DFT results

PBE+D3(BJ) run on Cs₂O₈SeTe in I4̄m2 (remark: doubtful: it includes the strain energy of another functional's geometry) finished: mixing enthalpy with respect to I41/amd CsSeO₄ and I41/amd CsTeO₄ = 1.101 meV atom⁻¹